Relaxed structures from a DFT study of P on Si's site at the threading edge (a-type) dislocation in SiC (P63mc)

They can include metastable forms and reference structures, such as a clean host or a free molecule. Learned potentials proposed many of the starting structures, and made any amorphous part.

The defect in the dipole's cell (C240PSi239, charge +1), relaxed in r2SCAN:
480
Lattice="13.9724 -16.1839 0.0157 16.7774 16.1839 -0.0009 0 0 10.0766" pbc="T T T"
Si 19.753 -5.746 0.013
Si 3.006 -3.272 0.005
Si 8.903 -3.331 0.008
Si 11.853 -3.202 0.008
Si 9.947 -0.526 0.006
Si 26.491 -0.411 0.012
Si 23.328 -0.301 0.024
Si 4.048 2.107 0.011
Si 7.652 2.096 0.023
Si 9.013 4.91 0.002
Si 16.808 13.043 0
Si 4.804 -0.775 0.076
Si 7.11 -0.803 0.11
Si 19.167 -0.272 0.06
C 5.957 -3.475 1.849
C 19.745 2.592 1.849
C 14.839 -13.969 1.9
C 10.427 -11.254 1.889
C 13.494 -11.279 1.898
C 16.629 -11.315 1.908
C 9.003 -8.592 1.881
C 12.039 -8.608 1.892
C 15.118 -8.593 1.901
C 18.236 -8.567 1.908
C 21.334 -8.541 1.911
C 7.485 -6.01 1.875
C 10.506 -5.963 1.886
C 13.532 -5.908 1.895
C 16.619 -5.85 1.9
C 22.893 -5.751 1.908
C 19.76 -5.727 1.914
C 8.907 -3.365 1.884
C 3.019 -3.267 1.887
C 11.854 -3.226 1.896
C 14.888 -3.17 1.898
C 18.019 -3.065 1.903
C 24.604 -3.077 1.906
C 21.369 -2.92 1.906
C 7.293 -0.76 1.937
C 4.673 -0.685 1.926
C 1.829 -0.496 1.875
C 10.035 -0.546 1.886
C 12.975 -0.46 1.89
C 15.987 -0.398 1.895
C 26.508 -0.415 1.903
C 29.578 -0.447 1.899
C 23.382 -0.312 1.914
C 18.97 -0.161 1.886
C 4.106 2.095 1.897
C 7.512 2.057 1.905
C 10.786 2.212 1.894
C 28.504 2.247 1.893
C 13.896 2.293 1.884
C 25.473 2.304 1.882
C 16.881 2.39 1.867
C 22.592 2.514 1.856
C 5.822 4.813 1.895
C 8.982 4.885 1.902
C 12.109 4.971 1.892
C 15.166 5.031 1.883
C 24.204 5.037 1.871
C 18.154 5.113 1.869
C 21.184 5.14 1.876
C 22.726 7.65 1.876
C 10.47 7.673 1.894
C 13.565 7.696 1.887
C 16.61 7.718 1.881
C 19.65 7.693 1.877
C 21.199 10.215 1.873
C 18.175 10.329 1.882
C 12.053 10.387 1.889
C 15.135 10.377 1.885
C 16.813 13.03 1.886
C 13.757 13.061 1.888
Si 13.204 -14.863 2.528
Si 11.92 -12.165 2.526
Si 15.018 -12.187 2.524
Si 10.502 -9.493 2.524
Si 13.566 -9.498 2.526
Si 16.672 -9.497 2.527
Si 19.791 -9.511 2.527
Si 9.003 -6.856 2.523
Si 5.948 -6.815 2.521
Si 12.031 -6.84 2.525
Si 15.094 -6.791 2.526
Si 18.214 -6.717 2.529
Si 21.324 -6.68 2.533
Si 7.454 -4.294 2.515
Si 4.448 -4.25 2.514
Si 10.422 -4.212 2.522
Si 13.411 -4.123 2.524
Si 16.507 -4.044 2.526
Si 26.133 -4.008 2.534
Si 19.715 -3.852 2.544
Si 22.962 -3.927 2.547
Si 5.974 -1.775 2.511
Si 8.726 -1.62 2.521
Si 3.186 -1.506 2.533
Si 11.571 -1.441 2.52
Si 14.56 -1.383 2.515
Si 17.669 -1.278 2.504
Si 24.883 -1.307 2.542
Si 27.989 -1.349 2.533
Si 5.717 0.97 2.471
Si 9.292 1.176 2.506
Si 2.368 1.252 2.506
Si 12.448 1.315 2.512
Si 15.487 1.381 2.507
Si 23.927 1.436 2.534
Si 26.915 1.354 2.527
Si 18.414 1.503 2.487
Si 4.211 3.911 2.502
Si 7.424 3.893 2.502
Si 10.598 4.016 2.511
Si 13.687 4.085 2.513
Si 25.652 4.074 2.523
Si 16.704 4.154 2.51
Si 19.674 4.322 2.525
Si 22.673 4.269 2.529
Si 8.93 6.721 2.517
Si 12.036 6.776 2.517
Si 15.102 6.807 2.517
Si 24.24 6.775 2.52
Si 18.125 6.85 2.517
Si 21.183 6.86 2.521
Si 19.664 9.419 2.52
Si 10.478 9.494 2.519
Si 13.585 9.483 2.518
Si 16.637 9.474 2.519
Si 15.253 12.148 2.518
Si 18.265 12.08 2.521
Si 17.055 14.804 2.516
P 21.14 1.876 2.584
Si 21.786 -1.193 2.658
C 21.169 1.886 4.24
C 5.955 -1.864 4.327
C 13.254 -14.869 4.426
C 11.942 -12.173 4.421
C 15.036 -12.19 4.424
C 10.508 -9.504 4.415
C 13.574 -9.505 4.422
C 16.678 -9.498 4.429
C 19.794 -9.524 4.436
C 9.004 -6.869 4.405
C 12.028 -6.853 4.416
C 5.944 -6.828 4.4
C 15.09 -6.799 4.426
C 18.216 -6.72 4.436
C 21.326 -6.689 4.44
C 4.441 -4.279 4.387
C 7.455 -4.326 4.391
C 10.417 -4.239 4.405
C 13.389 -4.139 4.419
C 16.488 -4.054 4.43
C 26.153 -4.015 4.435
C 19.723 -3.834 4.447
C 8.751 -1.696 4.401
C 3.23 -1.528 4.407
C 11.527 -1.469 4.414
C 14.502 -1.409 4.412
C 28.044 -1.36 4.426
C 17.583 -1.324 4.398
C 24.94 -1.306 4.427
C 21.813 -1.175 4.446
C 5.66 1.052 4.416
C 9.267 1.176 4.422
C 2.406 1.256 4.417
C 12.397 1.304 4.418
C 26.968 1.342 4.419
C 15.432 1.367 4.41
C 23.973 1.419 4.412
C 18.361 1.519 4.396
C 4.215 3.92 4.412
C 7.415 3.866 4.416
C 10.584 4.004 4.415
C 13.668 4.069 4.413
C 16.69 4.138 4.408
C 25.665 4.059 4.417
C 22.687 4.247 4.399
C 19.662 4.288 4.396
C 8.924 6.707 4.42
C 12.033 6.763 4.417
C 15.099 6.794 4.411
C 18.122 6.837 4.401
C 21.178 6.843 4.397
C 24.243 6.769 4.405
C 19.661 9.404 4.397
C 10.481 9.482 4.423
C 13.593 9.473 4.415
C 16.644 9.464 4.406
C 15.277 12.137 4.41
C 18.282 12.068 4.4
C 17.108 14.787 4.411
C 22.963 -3.941 4.454
Si 14.875 -13.974 5.048
Si 10.447 -11.262 5.046
Si 13.512 -11.286 5.045
Si 16.637 -11.32 5.041
Si 9.008 -8.596 5.044
Si 12.043 -8.617 5.044
Si 15.119 -8.601 5.045
Si 18.237 -8.579 5.047
Si 21.333 -8.555 5.049
Si 7.481 -6.027 5.042
Si 10.5 -5.979 5.043
Si 13.52 -5.921 5.044
Si 16.608 -5.862 5.047
Si 19.761 -5.742 5.048
Si 5.952 -3.52 5.045
Si 8.895 -3.42 5.048
Si 3.044 -3.281 5.034
Si 11.822 -3.244 5.043
Si 14.851 -3.187 5.044
Si 4.787 -0.703 5.002
Si 12.897 -0.474 5.047
Si 15.875 -0.397 5.046
Si 26.582 -0.427 5.047
Si 23.454 -0.34 5.033
Si 7.5 2.015 5.04
Si 4.108 2.108 5.023
Si 10.755 2.206 5.039
Si 28.549 2.237 5.048
Si 13.847 2.281 5.041
Si 22.66 2.509 5.033
Si 19.712 2.566 5.04
Si 5.821 4.801 5.032
Si 8.971 4.862 5.028
Si 12.094 4.96 5.035
Si 15.147 5.021 5.038
Si 24.222 5.042 5.047
Si 18.141 5.11 5.044
Si 21.183 5.129 5.036
Si 22.723 7.643 5.04
Si 10.47 7.658 5.035
Si 13.564 7.687 5.037
Si 16.609 7.713 5.037
Si 19.648 7.688 5.037
Si 21.197 10.203 5.039
Si 18.184 10.324 5.036
Si 12.065 10.378 5.037
Si 15.148 10.37 5.037
Si 16.846 13.021 5.036
Si 13.793 13.054 5.036
Si 22.904 -5.766 5.054
Si 17.994 -3.089 5.051
Si 24.634 -3.083 5.053
Si 21.406 -2.912 5.065
Si 7.264 -1.018 5.096
Si 9.96 -0.563 5.064
Si 1.909 -0.505 5.057
Si 29.648 -0.456 5.054
Si 18.719 -0.136 5.101
Si 25.528 2.287 5.051
Si 16.818 2.384 5.052
C 14.862 -13.97 6.942
C 10.439 -11.25 6.931
C 13.503 -11.275 6.935
C 16.628 -11.311 6.937
C 9.008 -8.578 6.923
C 12.041 -8.599 6.931
C 15.117 -8.591 6.938
C 18.236 -8.581 6.946
C 21.335 -8.552 6.948
C 7.486 -5.998 6.915
C 10.496 -5.947 6.925
C 13.522 -5.902 6.934
C 16.615 -5.854 6.944
C 19.753 -5.746 6.949
C 5.952 -3.499 6.906
C 8.87 -3.35 6.914
C 3.038 -3.28 6.904
C 11.816 -3.221 6.926
C 14.862 -3.17 6.934
C 18.005 -3.078 6.946
C 5.13 -0.785 6.875
C 6.77 -0.808 6.889
C 9.807 -0.55 6.941
C 2.031 -0.511 6.939
C 12.871 -0.47 6.932
C 29.672 -0.454 6.941
C 15.911 -0.417 6.926
C 26.592 -0.424 6.937
C 18.942 -0.32 6.901
C 23.545 -0.342 6.915
C 4.106 2.112 6.927
C 7.588 2.088 6.937
C 10.801 2.226 6.934
C 28.537 2.243 6.937
C 13.884 2.289 6.931
C 25.515 2.297 6.934
C 16.876 2.359 6.929
C 22.628 2.545 6.884
C 19.753 2.573 6.888
C 5.832 4.793 6.933
C 8.998 4.897 6.924
C 12.114 4.981 6.927
C 15.169 5.029 6.924
C 18.162 5.116 6.918
C 24.21 5.058 6.922
C 21.184 5.177 6.899
C 10.471 7.679 6.931
C 13.569 7.701 6.927
C 16.615 7.725 6.92
C 19.648 7.711 6.912
C 22.726 7.672 6.914
C 21.196 10.224 6.912
C 18.181 10.338 6.915
C 12.053 10.394 6.931
C 15.145 10.383 6.924
C 16.844 13.031 6.919
C 13.775 13.063 6.925
C 22.88 -5.74 6.955
C 24.594 -3.068 6.951
C 21.31 -2.88 6.967
Si 4.577 -2.493 7.545
Si 22.332 0.842 7.537
Si 20.116 0.888 7.545
Si 21.2 3.485 7.541
Si 13.355 -13.052 7.568
Si 16.52 -13.114 7.57
Si 11.992 -10.371 7.565
Si 15.083 -10.394 7.566
Si 18.229 -10.436 7.568
Si 8.971 -10.31 7.566
Si 7.493 -7.709 7.562
Si 10.525 -7.702 7.564
Si 13.569 -7.693 7.565
Si 16.662 -7.677 7.567
Si 19.777 -7.617 7.569
Si 5.957 -5.181 7.563
Si 8.964 -5.094 7.567
Si 11.969 -5.006 7.563
Si 15.024 -4.971 7.564
Si 18.135 -4.897 7.566
Si 24.487 -4.869 7.57
Si 21.312 -4.781 7.573
Si 7.341 -2.545 7.568
Si 10.246 -2.331 7.564
Si 13.257 -2.261 7.562
Si 16.331 -2.209 7.563
Si 26.25 -2.197 7.568
Si 19.52 -2.09 7.561
Si 23.069 -2.088 7.572
Si 3.754 0.339 7.567
Si 8.088 0.336 7.586
Si 0.556 0.443 7.56
Si 11.233 0.449 7.569
Si 14.29 0.509 7.568
Si 25.152 0.529 7.568
Si 28.203 0.475 7.57
Si 17.284 0.597 7.578
Si 5.84 2.924 7.57
Si 9.127 3.09 7.558
Si 12.281 3.19 7.56
Si 27.073 3.171 7.568
Si 15.322 3.256 7.564
Si 24.134 3.326 7.557
Si 18.257 3.388 7.556
Si 7.39 5.77 7.555
Si 10.522 5.859 7.555
Si 13.616 5.916 7.557
Si 16.641 5.976 7.559
Si 19.66 6 7.558
Si 22.72 5.963 7.56
Si 21.19 8.515 7.558
Si 8.905 8.591 7.557
Si 12.021 8.595 7.556
Si 15.097 8.614 7.556
Si 18.141 8.597 7.556
Si 19.727 11.161 7.556
Si 13.632 11.284 7.555
Si 16.701 11.264 7.555
Si 18.421 13.901 7.555
Si 15.377 13.958 7.554
C 8.956 -10.307 9.446
C 7.494 -7.696 9.441
C 5.962 -5.152 9.434
C 8.981 -5.078 9.449
C 4.521 -2.479 9.428
C 7.4 -2.504 9.434
C 3.563 0.367 9.435
C 8.288 0.374 9.442
C 17.449 0.603 9.447
C 20.407 0.887 9.428
C 22.035 0.857 9.428
C 15.372 3.269 9.446
C 24.095 3.328 9.432
C 18.3 3.388 9.425
C 21.201 3.531 9.409
C 16.657 5.979 9.442
C 19.665 6.013 9.436
C 22.721 5.977 9.436
C 21.195 8.524 9.439
C 15.096 8.62 9.448
C 18.138 8.602 9.443
C 19.713 11.165 9.445
C 16.685 11.273 9.449
C 18.37 13.912 9.446
C 15.327 13.966 9.449
C 14.427 -15.728 9.46
C 16.489 -13.104 9.473
C 13.314 -13.042 9.463
C 11.976 -10.363 9.458
C 15.071 -10.386 9.467
C 18.229 -10.435 9.475
C 10.525 -7.694 9.451
C 13.57 -7.682 9.461
C 16.666 -7.668 9.468
C 19.777 -7.604 9.476
C 22.878 -7.585 9.476
C 11.986 -4.989 9.457
C 15.043 -4.955 9.462
C 18.148 -4.879 9.469
C 24.473 -4.86 9.471
C 21.312 -4.776 9.481
C 10.299 -2.306 9.453
C 13.311 -2.242 9.458
C 16.386 -2.187 9.464
C 26.201 -2.189 9.469
C 19.575 -2.065 9.482
C 23.017 -2.087 9.477
C 11.348 0.472 9.45
C 14.395 0.526 9.455
C 25.017 0.545 9.467
C 28.115 0.485 9.463
C 5.845 2.883 9.468
C 9.164 3.106 9.466
C 12.327 3.206 9.456
C 27.03 3.182 9.454
C 7.392 5.773 9.462
C 10.536 5.87 9.459
C 13.633 5.926 9.451
C 12.02 8.603 9.455
C 13.614 11.293 9.451
Si 22.569 2.534 10.041
Si 19.818 2.563 10.038
Si 14.812 -13.965 10.087
Si 13.483 -11.268 10.085
Si 16.611 -11.307 10.088
Si 10.42 -11.239 10.082
Si 9.001 -8.569 10.08
Si 12.036 -8.591 10.082
Si 15.113 -8.584 10.084
Si 18.234 -8.576 10.086
Si 21.334 -8.545 10.089
Si 7.486 -5.974 10.08
Si 10.505 -5.938 10.082
Si 13.533 -5.889 10.082
Si 16.623 -5.843 10.082
Si 22.882 -5.74 10.085
Si 5.953 -3.434 10.064
Si 14.898 -3.153 10.082
Si 18.037 -3.059 10.081
Si 24.57 -3.056 10.085
Si 21.316 -2.913 10.078
Si 1.9 -0.499 10.069
Si 12.963 -0.451 10.081
Si 16.022 -0.395 10.083
Si 29.588 -0.444 10.088
Si 10.855 2.239 10.08
Si 13.939 2.304 10.075
Si 25.461 2.31 10.077
Si 28.486 2.251 10.084
Si 16.935 2.373 10.065
Si 5.831 4.792 10.072
Si 12.133 4.993 10.076
Si 15.188 5.043 10.074
Si 18.184 5.124 10.069
Si 24.192 5.06 10.072
Si 21.188 5.198 10.077
Si 10.478 7.687 10.074
Si 13.572 7.712 10.074
Si 16.618 7.732 10.074
Si 19.652 7.728 10.077
Si 22.73 7.687 10.077
Si 21.201 10.246 10.077
Si 18.171 10.344 10.077
Si 12.045 10.403 10.072
Si 15.133 10.392 10.074
Si 13.743 13.075 10.073

The defect in the dipole's cell (C240PSi239, charge +1), relaxed in r2SCAN:
480
Lattice="13.9724 -16.1839 0.0157 16.7774 16.1839 -0.0009 0 0 10.0766" pbc="T T T"
Si 3.009 -3.269 0.006
Si 8.905 -3.333 0.008
Si 11.854 -3.201 0.007
Si 9.95 -0.526 0.007
Si 26.5 -0.409 0.015
Si 4.046 2.11 0.01
Si 7.647 2.097 0.023
Si 9.008 4.911 0.002
Si 21.183 5.202 0.012
Si 16.81 13.046 0.001
Si 13.745 13.077 -0.001
Si 4.808 -0.771 0.076
Si 7.116 -0.805 0.112
Si 19.172 -0.26 0.066
C 5.959 -3.473 1.85
C 22.578 2.471 1.846
C 19.709 2.603 1.842
C 14.839 -13.966 1.9
C 10.423 -11.254 1.89
C 13.493 -11.276 1.898
C 16.626 -11.311 1.908
C 8.996 -8.598 1.883
C 12.037 -8.608 1.893
C 15.117 -8.588 1.901
C 18.234 -8.564 1.907
C 21.332 -8.542 1.91
C 7.484 -6.012 1.876
C 10.505 -5.967 1.887
C 13.532 -5.906 1.895
C 16.622 -5.842 1.899
C 22.898 -5.761 1.906
C 19.762 -5.728 1.912
C 8.911 -3.37 1.884
C 3.023 -3.263 1.888
C 11.857 -3.227 1.895
C 14.892 -3.166 1.897
C 18.028 -3.051 1.902
C 24.608 -3.077 1.91
C 21.382 -2.95 1.894
C 7.304 -0.766 1.935
C 4.679 -0.679 1.927
C 1.834 -0.493 1.876
C 10.039 -0.548 1.886
C 12.977 -0.458 1.89
C 15.99 -0.392 1.894
C 26.518 -0.414 1.904
C 29.584 -0.444 1.899
C 23.407 -0.308 1.891
C 18.975 -0.119 1.886
C 4.1 2.1 1.897
C 7.501 2.057 1.904
C 10.775 2.211 1.893
C 28.507 2.249 1.893
C 13.879 2.298 1.882
C 25.481 2.302 1.884
C 16.847 2.404 1.862
C 5.817 4.816 1.894
C 8.976 4.885 1.901
C 12.101 4.973 1.891
C 15.153 5.041 1.881
C 24.189 5.022 1.879
C 18.145 5.121 1.872
C 21.178 5.135 1.882
C 22.723 7.647 1.878
C 10.469 7.67 1.893
C 13.56 7.701 1.887
C 16.606 7.724 1.882
C 19.649 7.694 1.879
C 21.2 10.216 1.875
C 18.176 10.332 1.883
C 12.052 10.389 1.889
C 15.135 10.381 1.886
C 16.816 13.032 1.888
C 13.76 13.064 1.889
Si 13.207 -14.86 2.528
Si 11.918 -12.162 2.526
Si 15.016 -12.183 2.525
Si 10.499 -9.493 2.525
Si 13.565 -9.494 2.526
Si 16.67 -9.493 2.527
Si 19.788 -9.51 2.527
Si 9.001 -6.861 2.523
Si 5.947 -6.818 2.522
Si 12.031 -6.839 2.524
Si 15.096 -6.785 2.525
Si 18.215 -6.714 2.528
Si 21.326 -6.684 2.532
Si 7.456 -4.295 2.515
Si 4.45 -4.248 2.515
Si 10.425 -4.216 2.522
Si 13.415 -4.12 2.523
Si 16.514 -4.033 2.524
Si 26.137 -4.007 2.536
Si 19.722 -3.853 2.54
Si 22.968 -3.943 2.548
Si 5.981 -1.771 2.511
Si 8.733 -1.626 2.52
Si 3.192 -1.502 2.534
Si 11.575 -1.442 2.519
Si 14.566 -1.377 2.511
Si 17.686 -1.253 2.499
Si 24.896 -1.304 2.542
Si 27.998 -1.347 2.534
Si 5.702 0.983 2.473
Si 9.281 1.171 2.505
Si 2.367 1.256 2.506
Si 12.437 1.317 2.511
Si 15.47 1.39 2.505
Si 23.922 1.445 2.526
Si 26.92 1.356 2.529
Si 18.387 1.538 2.477
Si 4.207 3.916 2.502
Si 7.418 3.894 2.501
Si 10.591 4.016 2.51
Si 13.678 4.09 2.512
Si 25.647 4.072 2.523
Si 16.691 4.167 2.507
Si 22.653 4.225 2.526
Si 19.663 4.308 2.523
Si 8.928 6.72 2.517
Si 12.034 6.776 2.517
Si 15.096 6.815 2.517
Si 24.231 6.763 2.523
Si 18.121 6.854 2.519
Si 21.18 6.853 2.524
Si 19.664 9.419 2.521
Si 10.481 9.489 2.519
Si 13.585 9.486 2.518
Si 16.637 9.477 2.52
Si 18.268 12.082 2.522
Si 15.256 12.15 2.52
Si 17.061 14.806 2.517
Si 21.09 1.801 2.642
Si 21.869 -1.26 2.652
C 5.958 -1.861 4.328
C 13.254 -14.865 4.427
C 11.939 -12.17 4.421
C 15.034 -12.187 4.425
C 10.506 -9.503 4.416
C 13.573 -9.501 4.422
C 16.676 -9.495 4.429
C 19.791 -9.523 4.435
C 9.003 -6.874 4.406
C 12.03 -6.852 4.416
C 5.943 -6.831 4.402
C 15.093 -6.792 4.425
C 18.218 -6.717 4.434
C 21.328 -6.694 4.439
C 4.443 -4.278 4.388
C 7.456 -4.327 4.391
C 10.421 -4.242 4.405
C 13.395 -4.135 4.418
C 16.499 -4.04 4.429
C 26.156 -4.011 4.437
C 19.735 -3.836 4.444
C 8.758 -1.703 4.401
C 3.234 -1.524 4.409
C 11.532 -1.47 4.414
C 14.511 -1.404 4.409
C 28.052 -1.357 4.427
C 17.616 -1.303 4.395
C 21.953 -1.281 4.402
C 24.96 -1.298 4.437
C 5.651 1.06 4.417
C 9.258 1.172 4.422
C 2.404 1.26 4.417
C 12.385 1.306 4.417
C 26.969 1.347 4.421
C 15.412 1.379 4.41
C 23.968 1.424 4.407
C 18.313 1.573 4.392
C 21.12 1.671 4.386
C 4.211 3.924 4.412
C 7.409 3.866 4.416
C 10.577 4.004 4.415
C 13.66 4.074 4.413
C 25.661 4.058 4.416
C 16.673 4.161 4.406
C 22.67 4.211 4.41
C 19.651 4.285 4.401
C 8.922 6.706 4.42
C 12.031 6.763 4.417
C 15.093 6.805 4.411
C 18.117 6.844 4.403
C 21.176 6.839 4.4
C 24.235 6.757 4.408
C 19.662 9.406 4.399
C 10.488 9.472 4.423
C 13.592 9.479 4.416
C 16.643 9.47 4.407
C 15.279 12.141 4.412
C 18.285 12.071 4.401
C 17.112 14.791 4.412
C 22.98 -3.977 4.456
Si 14.874 -13.971 5.048
Si 10.441 -11.262 5.045
Si 13.51 -11.282 5.045
Si 16.634 -11.315 5.041
Si 9 -8.603 5.043
Si 12.042 -8.616 5.044
Si 15.119 -8.595 5.044
Si 18.235 -8.576 5.046
Si 21.331 -8.557 5.049
Si 7.48 -6.03 5.042
Si 10.499 -5.982 5.043
Si 13.522 -5.917 5.043
Si 16.613 -5.853 5.045
Si 19.764 -5.743 5.045
Si 5.954 -3.519 5.046
Si 8.899 -3.425 5.048
Si 3.048 -3.278 5.035
Si 11.825 -3.245 5.042
Si 14.857 -3.181 5.042
Si 18.01 -3.074 5.047
Si 24.635 -3.082 5.048
Si 4.792 -0.697 5.002
Si 12.899 -0.47 5.045
Si 15.873 -0.378 5.042
Si 26.592 -0.422 5.045
Si 23.465 -0.334 5.006
Si 7.492 2.014 5.04
Si 4.103 2.113 5.024
Si 10.746 2.206 5.038
Si 28.549 2.241 5.048
Si 13.833 2.287 5.04
Si 25.518 2.289 5.043
Si 16.792 2.413 5.046
Si 22.59 2.456 5.011
Si 19.727 2.554 5.026
Si 5.817 4.802 5.032
Si 8.966 4.861 5.028
Si 12.088 4.961 5.034
Si 15.137 5.034 5.036
Si 24.202 5.024 5.041
Si 18.139 5.114 5.039
Si 21.174 5.118 5.028
Si 22.719 7.639 5.041
Si 10.47 7.653 5.035
Si 13.56 7.693 5.036
Si 16.607 7.719 5.037
Si 19.647 7.687 5.037
Si 21.197 10.203 5.04
Si 18.186 10.326 5.036
Si 12.065 10.38 5.037
Si 15.149 10.374 5.038
Si 16.849 13.024 5.037
Si 13.796 13.058 5.036
Si 22.912 -5.786 5.054
Si 21.436 -2.944 5.058
Si 7.273 -1.027 5.098
Si 9.963 -0.565 5.063
Si 1.913 -0.502 5.057
Si 29.652 -0.453 5.054
Si 18.689 -0.059 5.096
C 14.861 -13.967 6.942
C 13.5 -11.272 6.935
C 16.625 -11.308 6.937
C 10.434 -11.249 6.931
C 9.001 -8.584 6.923
C 12.038 -8.598 6.931
C 15.116 -8.586 6.937
C 18.234 -8.577 6.945
C 21.333 -8.552 6.948
C 7.485 -5.999 6.916
C 10.495 -5.95 6.925
C 13.523 -5.898 6.933
C 16.617 -5.847 6.942
C 19.754 -5.745 6.946
C 5.954 -3.498 6.907
C 8.873 -3.352 6.914
C 3.04 -3.277 6.905
C 11.819 -3.221 6.926
C 14.868 -3.164 6.932
C 18.013 -3.068 6.942
C 24.585 -3.044 6.948
C 5.133 -0.782 6.875
C 6.773 -0.809 6.889
C 9.809 -0.551 6.94
C 2.032 -0.508 6.939
C 12.876 -0.467 6.931
C 29.669 -0.451 6.942
C 15.923 -0.41 6.921
C 26.58 -0.42 6.936
C 18.992 -0.308 6.88
C 23.488 -0.287 6.929
C 4.104 2.115 6.927
C 7.583 2.088 6.937
C 10.795 2.227 6.934
C 28.535 2.246 6.937
C 13.876 2.295 6.93
C 25.512 2.304 6.931
C 16.864 2.375 6.927
C 22.618 2.508 6.914
C 19.746 2.584 6.897
C 5.828 4.795 6.933
C 8.993 4.898 6.924
C 12.108 4.984 6.926
C 15.161 5.039 6.923
C 24.195 5.045 6.92
C 18.157 5.123 6.916
C 21.184 5.172 6.898
C 10.469 7.68 6.931
C 13.563 7.709 6.927
C 16.611 7.73 6.92
C 19.647 7.712 6.913
C 22.723 7.67 6.916
C 21.196 10.225 6.913
C 18.181 10.34 6.916
C 12.048 10.405 6.931
C 15.143 10.389 6.925
C 16.844 13.035 6.92
C 13.772 13.07 6.926
C 22.882 -5.744 6.955
C 21.314 -2.885 6.964
Si 4.58 -2.49 7.546
P 22.304 0.871 7.527
Si 16.518 -13.11 7.57
Si 13.354 -13.049 7.569
Si 11.989 -10.368 7.565
Si 15.081 -10.39 7.566
Si 18.226 -10.433 7.567
Si 8.961 -10.316 7.566
Si 7.489 -7.711 7.564
Si 10.521 -7.705 7.564
Si 13.567 -7.69 7.564
Si 16.662 -7.672 7.566
Si 19.776 -7.616 7.568
Si 5.957 -5.18 7.564
Si 8.964 -5.097 7.567
Si 11.969 -5.006 7.563
Si 15.026 -4.966 7.563
Si 18.138 -4.891 7.564
Si 24.481 -4.861 7.57
Si 21.313 -4.789 7.572
Si 7.344 -2.547 7.569
Si 10.248 -2.332 7.564
Si 13.259 -2.258 7.561
Si 16.337 -2.203 7.561
Si 26.249 -2.191 7.57
Si 19.529 -2.087 7.555
Si 23.049 -2.092 7.575
Si 3.755 0.342 7.567
Si 8.089 0.336 7.587
Si 0.557 0.446 7.561
Si 11.233 0.452 7.569
Si 14.29 0.518 7.567
Si 28.203 0.48 7.572
Si 17.277 0.622 7.578
Si 25.161 0.552 7.574
Si 20.1 0.927 7.558
Si 5.836 2.926 7.57
Si 9.122 3.091 7.558
Si 12.274 3.194 7.56
Si 27.074 3.175 7.568
Si 15.311 3.268 7.564
Si 24.137 3.324 7.569
Si 18.247 3.399 7.56
Si 21.183 3.496 7.559
Si 7.386 5.771 7.554
Si 10.518 5.86 7.555
Si 13.609 5.923 7.557
Si 16.637 5.982 7.559
Si 19.657 6.001 7.56
Si 22.714 5.963 7.563
Si 21.188 8.516 7.56
Si 8.904 8.589 7.558
Si 12.016 8.601 7.556
Si 15.094 8.618 7.557
Si 18.14 8.599 7.557
Si 19.728 11.163 7.557
Si 13.63 11.29 7.556
Si 16.702 11.267 7.556
Si 18.422 13.904 7.556
Si 15.377 13.961 7.555
C 8.95 -10.309 9.447
C 7.491 -7.697 9.443
C 5.962 -5.151 9.435
C 8.981 -5.08 9.449
C 4.523 -2.476 9.429
C 7.402 -2.506 9.434
C 3.565 0.369 9.435
C 8.289 0.375 9.442
C 11.348 0.474 9.45
C 17.456 0.614 9.441
C 20.419 0.896 9.415
C 22.048 0.865 9.368
C 15.361 3.279 9.443
C 24.096 3.327 9.435
C 18.292 3.397 9.423
C 21.198 3.534 9.418
C 16.651 5.985 9.442
C 19.661 6.015 9.438
C 22.717 5.976 9.439
C 21.193 8.525 9.441
C 15.092 8.624 9.449
C 18.137 8.605 9.444
C 19.714 11.168 9.446
C 16.685 11.276 9.45
C 18.372 13.915 9.447
C 14.43 -15.725 9.461
C 16.487 -13.101 9.473
C 13.314 -13.039 9.463
C 11.973 -10.361 9.458
C 15.069 -10.382 9.467
C 18.226 -10.432 9.474
C 10.522 -7.696 9.452
C 13.568 -7.679 9.461
C 16.665 -7.663 9.468
C 19.775 -7.602 9.475
C 22.876 -7.586 9.476
C 11.986 -4.988 9.457
C 15.044 -4.95 9.461
C 18.151 -4.873 9.467
C 24.472 -4.856 9.471
C 21.313 -4.779 9.477
C 10.301 -2.307 9.453
C 13.313 -2.239 9.457
C 16.39 -2.181 9.462
C 26.203 -2.185 9.47
C 19.581 -2.055 9.479
C 23.019 -2.083 9.474
C 14.397 0.532 9.454
C 25.025 0.549 9.463
C 28.118 0.488 9.464
C 5.841 2.885 9.467
C 9.158 3.108 9.466
C 12.319 3.209 9.456
C 27.03 3.183 9.453
C 7.388 5.775 9.461
C 10.53 5.872 9.459
C 13.624 5.932 9.45
C 12.016 8.608 9.454
C 13.613 11.297 9.452
C 15.329 13.969 9.45
Si 14.812 -13.962 10.087
Si 13.481 -11.264 10.085
Si 16.609 -11.303 10.088
Si 10.418 -11.237 10.083
Si 8.997 -8.57 10.082
Si 12.034 -8.59 10.083
Si 15.111 -8.579 10.084
Si 18.232 -8.573 10.085
Si 21.332 -8.544 10.088
Si 7.485 -5.975 10.081
Si 10.504 -5.94 10.082
Si 13.533 -5.886 10.081
Si 16.625 -5.837 10.081
Si 19.753 -5.746 10.088
Si 22.882 -5.742 10.085
Si 5.955 -3.434 10.065
Si 14.9 -3.148 10.08
Si 18.041 -3.051 10.08
Si 24.575 -3.056 10.089
Si 21.316 -2.919 10.076
Si 1.903 -0.496 10.069
Si 12.965 -0.448 10.081
Si 16.027 -0.387 10.083
Si 29.593 -0.442 10.089
Si 23.356 -0.304 10.086
Si 10.849 2.24 10.08
Si 13.931 2.31 10.074
Si 25.465 2.315 10.084
Si 28.488 2.255 10.085
Si 16.925 2.387 10.065
Si 19.81 2.58 10.064
Si 22.568 2.551 10.062
Si 5.828 4.794 10.072
Si 12.127 4.997 10.075
Si 15.18 5.051 10.073
Si 18.178 5.13 10.074
Si 24.187 5.06 10.08
Si 10.475 7.687 10.074
Si 13.568 7.717 10.074
Si 16.615 7.736 10.076
Si 19.65 7.73 10.08
Si 22.727 7.686 10.08
Si 21.201 10.247 10.079
Si 18.171 10.347 10.078
Si 12.045 10.406 10.073
Si 15.133 10.396 10.075
